Calculated properties

* adsorbate-free Ta(110), surface Ta atom (bonded to 9 Ta, and to N of the adsorbate; 0.1 Å above the adsorbate-free surface's top heavy atom) beside reacted NO (split into N (on Ta) and O (on Ta)), adsorbed at an areal density of 0.81/nm²: r2SCAN on r2SCAN+rVV10 geometries (remark: other products may be lower) Q<sub>Bader</sub> of Ta (ground state) 0.34 e, final-state Bader charge of Ta, including the core-hole charge -0.31 e